Crystal	Space group	Case	Functional	Work function [eV]
hexagonal MnCuGa	P6_3/mmc	(10-10)-oriented surface, 10.6-Å-thick slab	GGA-PBEsol	4.73
Cu3Au-type NbIr3	-	(3 1 1)-oriented surface, 3.5-Å-thick slab	GGA-PBEsol	4.69
tetragonal Hf4NbC5	I4/m	(1 0 0)-oriented surface, 7.2-Å-thick slab	HSE	3.19
orthorhombic Sc3GeTe2	Fddd	(0 0 1)-oriented surface, 12.0-Å-thick slab	HISS	3.61